formula; space group; system; method; remark; κ_ph at T = 200 K [W m-1 K-1]; κ_ph at T = 400 K [W m-1 K-1]; κ_ph at T = 600 K [W m-1 K-1]
4H-silicon carbide; P63mc, #186; Cl-on-C substitution, 4H polytype, C(h) site, neutral charge state, 1 unpaired electron, defect concentration 1×10²⁰ cm⁻³, directionally averaged; r²SCAN + T-matrix and Boltzmann transport; "this method missed its lab check; leaves out scattering by the defect's spin or reorientation"; 400; 153; 101